crystal, system, theory, remark, result
an isolated pair of neutral V and Pb atoms, "lowest electronic state found, classical scattering by the repulsive part of the potential, Pb striking V at rest, by laboratory energy", scalar-relativistic r2SCAN, not checked against measurements, nuclear stopping cross-section Sn(E) at E = 507 eV 790 eV Å²; nuclear stopping cross-section Sn(E) at E = 1520 eV 1460 eV Å²; nuclear stopping cross-section Sn(E) at E = 5067 eV 2630 eV Å²; nuclear stopping cross-section Sn(E) at E = 15202 eV 4250 eV Å²
"Co–Ni pair (neutral atoms, isolated)", "lowest-energy state found, classical scattering from the repulsive branch, Ni incident on Co at rest, as a function of laboratory energy", scalar-relativistic r2SCAN, not checked against measurements, nuclear stopping cross-section Sn(E) at E = 200 eV 313 eV Å²; nuclear stopping cross-section Sn(E) at E = 599 eV 589 eV Å²; nuclear stopping cross-section Sn(E) at E = 1996 eV 1060 eV Å²; nuclear stopping cross-section Sn(E) at E = 5988 eV 1690 eV Å²
an isolated pair of neutral Mn and Ni atoms, "lowest electronic state found, classical scattering by the repulsive part of the potential, Mn striking Ni at rest, by laboratory energy", scalar-relativistic r2SCAN, not checked against measurements, nuclear stopping cross-section Sn(E) at E = 194 eV 296 eV Å²; nuclear stopping cross-section Sn(E) at E = 581 eV 554 eV Å²; nuclear stopping cross-section Sn(E) at E = 1936 eV 1000 eV Å²; nuclear stopping cross-section Sn(E) at E = 5808 eV 1600 eV Å²
an isolated pair of neutral Mn and Zn atoms, "lowest electronic state found, classical scattering by the repulsive part of the potential, Zn striking Mn at rest, by laboratory energy", scalar-relativistic r2SCAN, not checked against measurements, nuclear stopping cross-section Sn(E) at E = 219 eV 378 eV Å²; nuclear stopping cross-section Sn(E) at E = 657 eV 680 eV Å²; nuclear stopping cross-section Sn(E) at E = 2190 eV 1180 eV Å²; nuclear stopping cross-section Sn(E) at E = 6570 eV 1850 eV Å²
"Ca–Hg pair (neutral atoms, isolated)", "lowest-energy state found, classical scattering from the repulsive branch, Hg incident on Ca at rest, as a function of laboratory energy", scalar-relativistic r2SCAN, not checked against measurements, nuclear stopping cross-section Sn(E) at E = 601 eV 774 eV Å²; nuclear stopping cross-section Sn(E) at E = 1802 eV 1430 eV Å²; nuclear stopping cross-section Sn(E) at E = 6005 eV 2610 eV Å²; nuclear stopping cross-section Sn(E) at E = 18015 eV 4110 eV Å²
an isolated pair of neutral Na and Ar atoms, "lowest electronic state found, classical scattering by the repulsive part of the potential, Na striking Ar at rest, by laboratory energy", scalar-relativistic r2SCAN, not checked against measurements, nuclear stopping cross-section Sn(E) at E = 158 eV 208 eV Å²; nuclear stopping cross-section Sn(E) at E = 473 eV 318 eV Å²; nuclear stopping cross-section Sn(E) at E = 1575 eV 489 eV Å²; nuclear stopping cross-section Sn(E) at E = 4726 eV 587 eV Å²
"F–S pair (neutral atoms, isolated)", "lowest-energy state found, classical scattering from the repulsive branch, F incident on S at rest, as a function of laboratory energy", scalar-relativistic r2SCAN, not checked against measurements, nuclear stopping cross-section Sn(E) at E = 159 eV 152 eV Å²; nuclear stopping cross-section Sn(E) at E = 478 eV 275 eV Å²; nuclear stopping cross-section Sn(E) at E = 1593 eV 391 eV Å²; nuclear stopping cross-section Sn(E) at E = 4778 eV 468 eV Å²
"Ge–Ir pair (neutral atoms, isolated)", "lowest-energy state found, classical scattering from the repulsive branch, Ir incident on Ge at rest, as a function of laboratory energy", scalar-relativistic r2SCAN, not checked against measurements, nuclear stopping cross-section Sn(E) at E = 365 eV 665 eV Å²; nuclear stopping cross-section Sn(E) at E = 1094 eV 1310 eV Å²; nuclear stopping cross-section Sn(E) at E = 3647 eV 2480 eV Å²; nuclear stopping cross-section Sn(E) at E = 10940 eV 4180 eV Å²
"Ba–Hg pair (neutral atoms, isolated)", "lowest-energy state found, classical scattering from the repulsive branch, Ba incident on Hg at rest, as a function of laboratory energy", scalar-relativistic r2SCAN, not checked against measurements, nuclear stopping cross-section Sn(E) at E = 168 eV 493 eV Å²; nuclear stopping cross-section Sn(E) at E = 505 eV 966 eV Å²; nuclear stopping cross-section Sn(E) at E = 1685 eV 1890 eV Å²; nuclear stopping cross-section Sn(E) at E = 5054 eV 3180 eV Å²
homonuclear pair of neutral rhodium atoms in isolation, "lowest electronic state found, classical scattering by the repulsive part of the potential, Rh striking Rh at rest, by laboratory energy", scalar-relativistic r2SCAN, not checked against measurements, nuclear stopping cross-section Sn(E) at E = 200 eV 457 eV Å²; nuclear stopping cross-section Sn(E) at E = 600 eV 912 eV Å²; nuclear stopping cross-section Sn(E) at E = 2000 eV 1800 eV Å²; nuclear stopping cross-section Sn(E) at E = 6000 eV 2980 eV Å²
"He–Zr pair (neutral atoms, isolated)", "lowest-energy state found, classical scattering from the repulsive branch, Zr incident on He at rest, as a function of laboratory energy", scalar-relativistic r2SCAN, not checked against measurements, nuclear stopping cross-section Sn(E) at E = 2379 eV 317 eV Å²; nuclear stopping cross-section Sn(E) at E = 7137 eV 469 eV Å²; nuclear stopping cross-section Sn(E) at E = 23791 eV 601 eV Å²; nuclear stopping cross-section Sn(E) at E = 71374 eV 619 eV Å²
an isolated pair of neutral I and Re atoms, "lowest electronic state found, classical scattering by the repulsive part of the potential, I striking Re at rest, by laboratory energy", scalar-relativistic r2SCAN, not checked against measurements, nuclear stopping cross-section Sn(E) at E = 168 eV 473 eV Å²; nuclear stopping cross-section Sn(E) at E = 504 eV 920 eV Å²; nuclear stopping cross-section Sn(E) at E = 1682 eV 1750 eV Å²; nuclear stopping cross-section Sn(E) at E = 5045 eV 2950 eV Å²
"Ca–Pt pair (neutral atoms, isolated)", "lowest-energy state found, classical scattering from the repulsive branch, Ca incident on Pt at rest, as a function of laboratory energy", scalar-relativistic r2SCAN, not checked against measurements, nuclear stopping cross-section Sn(E) at E = 121 eV 142 eV Å²; nuclear stopping cross-section Sn(E) at E = 362 eV 275 eV Å²; nuclear stopping cross-section Sn(E) at E = 1205 eV 518 eV Å²; nuclear stopping cross-section Sn(E) at E = 3616 eV 820 eV Å²
an isolated pair of neutral Pd and Cs atoms, "lowest electronic state found, classical scattering by the repulsive part of the potential, Pd striking Cs at rest, by laboratory energy", scalar-relativistic r2SCAN, not checked against measurements, nuclear stopping cross-section Sn(E) at E = 180 eV 472 eV Å²; nuclear stopping cross-section Sn(E) at E = 540 eV 944 eV Å²; nuclear stopping cross-section Sn(E) at E = 1801 eV 1810 eV Å²; nuclear stopping cross-section Sn(E) at E = 5402 eV 2930 eV Å²
"In–Lu pair (neutral atoms, isolated)", "lowest-energy state found, classical scattering from the repulsive branch, In incident on Lu at rest, as a function of laboratory energy", scalar-relativistic r2SCAN, not checked against measurements, nuclear stopping cross-section Sn(E) at E = 166 eV 428 eV Å²; nuclear stopping cross-section Sn(E) at E = 497 eV 816 eV Å²; nuclear stopping cross-section Sn(E) at E = 1656 eV 1570 eV Å²; nuclear stopping cross-section Sn(E) at E = 4969 eV 2660 eV Å²
an isolated pair of neutral Te and Re atoms, "lowest electronic state found, classical scattering by the repulsive part of the potential, Re striking Te at rest, by laboratory energy", scalar-relativistic r2SCAN, not checked against measurements, nuclear stopping cross-section Sn(E) at E = 246 eV 682 eV Å²; nuclear stopping cross-section Sn(E) at E = 738 eV 1330 eV Å²; nuclear stopping cross-section Sn(E) at E = 2459 eV 2540 eV Å²; nuclear stopping cross-section Sn(E) at E = 7378 eV 4280 eV Å²
"Br–Pd pair (neutral atoms, isolated)", "lowest-energy state found, classical scattering from the repulsive branch, Pd incident on Br at rest, as a function of laboratory energy", scalar-relativistic r2SCAN, not checked against measurements, nuclear stopping cross-section Sn(E) at E = 233 eV 515 eV Å²; nuclear stopping cross-section Sn(E) at E = 700 eV 1010 eV Å²; nuclear stopping cross-section Sn(E) at E = 2332 eV 1890 eV Å²; nuclear stopping cross-section Sn(E) at E = 6996 eV 2960 eV Å²
homonuclear pair of neutral nitrogen atoms in isolation, "lowest electronic state found, classical scattering by the repulsive part of the potential, N striking N at rest, by laboratory energy", scalar-relativistic r2SCAN, not checked against measurements, nuclear stopping cross-section Sn(E) at E = 200 eV 110 eV Å²; nuclear stopping cross-section Sn(E) at E = 600 eV 189 eV Å²; nuclear stopping cross-section Sn(E) at E = 2000 eV 235 eV Å²; nuclear stopping cross-section Sn(E) at E = 6000 eV 233 eV Å²
"Pd–Lu pair (neutral atoms, isolated)", "lowest-energy state found, classical scattering from the repulsive branch, Pd incident on Lu at rest, as a function of laboratory energy", scalar-relativistic r2SCAN, not checked against measurements, nuclear stopping cross-section Sn(E) at E = 161 eV 361 eV Å²; nuclear stopping cross-section Sn(E) at E = 482 eV 725 eV Å²; nuclear stopping cross-section Sn(E) at E = 1608 eV 1440 eV Å²; nuclear stopping cross-section Sn(E) at E = 4825 eV 2460 eV Å²
"Se–Ru pair (neutral atoms, isolated)", "lowest-energy state found, classical scattering from the repulsive branch, Ru incident on Se at rest, as a function of laboratory energy", scalar-relativistic r2SCAN, not checked against measurements, nuclear stopping cross-section Sn(E) at E = 228 eV 499 eV Å²; nuclear stopping cross-section Sn(E) at E = 684 eV 972 eV Å²; nuclear stopping cross-section Sn(E) at E = 2280 eV 1760 eV Å²; nuclear stopping cross-section Sn(E) at E = 6840 eV 2790 eV Å²
"Na–I pair (neutral atoms, isolated)", "lowest-energy state found, classical scattering from the repulsive branch, I incident on Na at rest, as a function of laboratory energy", scalar-relativistic r2SCAN, not checked against measurements, nuclear stopping cross-section Sn(E) at E = 652 eV 631 eV Å²; nuclear stopping cross-section Sn(E) at E = 1956 eV 1130 eV Å²; nuclear stopping cross-section Sn(E) at E = 6520 eV 1890 eV Å²; nuclear stopping cross-section Sn(E) at E = 19560 eV 2640 eV Å²
"O–Kr pair (neutral atoms, isolated)", "lowest-energy state found, classical scattering from the repulsive branch, Kr incident on O at rest, as a function of laboratory energy", scalar-relativistic r2SCAN, not checked against measurements, nuclear stopping cross-section Sn(E) at E = 624 eV 435 eV Å²; nuclear stopping cross-section Sn(E) at E = 1871 eV 791 eV Å²; nuclear stopping cross-section Sn(E) at E = 6238 eV 1250 eV Å²; nuclear stopping cross-section Sn(E) at E = 18713 eV 1660 eV Å²
"C–V pair (neutral atoms, isolated)", "lowest-energy state found, classical scattering from the repulsive branch, V incident on C at rest, as a function of laboratory energy", scalar-relativistic r2SCAN, not checked against measurements, nuclear stopping cross-section Sn(E) at E = 524 eV 299 eV Å²; nuclear stopping cross-section Sn(E) at E = 1572 eV 525 eV Å²; nuclear stopping cross-section Sn(E) at E = 5241 eV 775 eV Å²; nuclear stopping cross-section Sn(E) at E = 15724 eV 928 eV Å²
"Rb–Hf pair (neutral atoms, isolated)", "lowest-energy state found, classical scattering from the repulsive branch, Hf incident on Rb at rest, as a function of laboratory energy", scalar-relativistic r2SCAN, not checked against measurements, nuclear stopping cross-section Sn(E) at E = 309 eV 697 eV Å²; nuclear stopping cross-section Sn(E) at E = 927 eV 1310 eV Å²; nuclear stopping cross-section Sn(E) at E = 3088 eV 2420 eV Å²; nuclear stopping cross-section Sn(E) at E = 9265 eV 4040 eV Å²
"Ca–Fe pair (neutral atoms, isolated)", "lowest-energy state found, classical scattering from the repulsive branch, Ca incident on Fe at rest, as a function of laboratory energy", scalar-relativistic r2SCAN, not checked against measurements, nuclear stopping cross-section Sn(E) at E = 172 eV 245 eV Å²; nuclear stopping cross-section Sn(E) at E = 515 eV 449 eV Å²; nuclear stopping cross-section Sn(E) at E = 1718 eV 816 eV Å²; nuclear stopping cross-section Sn(E) at E = 5153 eV 1190 eV Å²
an isolated pair of neutral Y and Sb atoms, "lowest electronic state found, classical scattering by the repulsive part of the potential, Sb striking Y at rest, by laboratory energy", scalar-relativistic r2SCAN, not checked against measurements, nuclear stopping cross-section Sn(E) at E = 237 eV 640 eV Å²; nuclear stopping cross-section Sn(E) at E = 711 eV 1180 eV Å²; nuclear stopping cross-section Sn(E) at E = 2370 eV 2160 eV Å²; nuclear stopping cross-section Sn(E) at E = 7109 eV 3440 eV Å²
"Sc–Y pair (neutral atoms, isolated)", "lowest-energy state found, classical scattering from the repulsive branch, Sc incident on Y at rest, as a function of laboratory energy", scalar-relativistic r2SCAN, not checked against measurements, nuclear stopping cross-section Sn(E) at E = 151 eV 278 eV Å²; nuclear stopping cross-section Sn(E) at E = 452 eV 505 eV Å²; nuclear stopping cross-section Sn(E) at E = 1506 eV 868 eV Å²; nuclear stopping cross-section Sn(E) at E = 4517 eV 1260 eV Å²
"Ni–In pair (neutral atoms, isolated)", "lowest-energy state found, classical scattering from the repulsive branch, In incident on Ni at rest, as a function of laboratory energy", scalar-relativistic r2SCAN, not checked against measurements, nuclear stopping cross-section Sn(E) at E = 296 eV 572 eV Å²; nuclear stopping cross-section Sn(E) at E = 887 eV 1080 eV Å²; nuclear stopping cross-section Sn(E) at E = 2956 eV 1950 eV Å²; nuclear stopping cross-section Sn(E) at E = 8869 eV 3140 eV Å²
"Fe–Ir pair (neutral atoms, isolated)", "lowest-energy state found, classical scattering from the repulsive branch, Fe incident on Ir at rest, as a function of laboratory energy", scalar-relativistic r2SCAN, not checked against measurements, nuclear stopping cross-section Sn(E) at E = 129 eV 180 eV Å²; nuclear stopping cross-section Sn(E) at E = 387 eV 360 eV Å²; nuclear stopping cross-section Sn(E) at E = 1291 eV 705 eV Å²; nuclear stopping cross-section Sn(E) at E = 3872 eV 1180 eV Å²
"B–Zn pair (neutral atoms, isolated)", "lowest-energy state found, classical scattering from the repulsive branch, B incident on Zn at rest, as a function of laboratory energy", scalar-relativistic r2SCAN, not checked against measurements, nuclear stopping cross-section Sn(E) at E = 117 eV 54.1 eV Å²; nuclear stopping cross-section Sn(E) at E = 350 eV 89.1 eV Å²; nuclear stopping cross-section Sn(E) at E = 1165 eV 134 eV Å²; nuclear stopping cross-section Sn(E) at E = 3496 eV 161 eV Å²
"N–P pair (neutral atoms, isolated)", "lowest-energy state found, classical scattering from the repulsive branch, P incident on N at rest, as a function of laboratory energy", scalar-relativistic r2SCAN, not checked against measurements, nuclear stopping cross-section Sn(E) at E = 321 eV 277 eV Å²; nuclear stopping cross-section Sn(E) at E = 963 eV 430 eV Å²; nuclear stopping cross-section Sn(E) at E = 3211 eV 590 eV Å²; nuclear stopping cross-section Sn(E) at E = 9634 eV 683 eV Å²
an isolated pair of neutral Sr and Ru atoms, "lowest electronic state found, classical scattering by the repulsive part of the potential, Ru striking Sr at rest, by laboratory energy", scalar-relativistic r2SCAN, not checked against measurements, nuclear stopping cross-section Sn(E) at E = 215 eV 485 eV Å²; nuclear stopping cross-section Sn(E) at E = 646 eV 964 eV Å²; nuclear stopping cross-section Sn(E) at E = 2154 eV 1830 eV Å²; nuclear stopping cross-section Sn(E) at E = 6461 eV 2850 eV Å²